DFT results

Compound; Symmetry; Method; Remark; Magnetic moment per atom [Bohr magnetons per atom]
Al2C; R-3; r²SCAN; -; 0.00
Hf2V5Ni3; Cmcm; r²SCAN; the magnetic order is undecided; 0.12
ZrSi4; Cmcm; r²SCAN; -; 0.00
BiSnF5; Cc; r2SCAN+rVV10; -; 0.00
Y2Ni2O5; C2/m; r2SCAN+U; -; 0.00
GdZrO4; C2/m; r2SCAN+rVV10; -; 0.00
TlAgF4; P21/c; r²SCAN; -; 0.00
Li8TiTc12N24; P2; r2SCANh; -; 0.00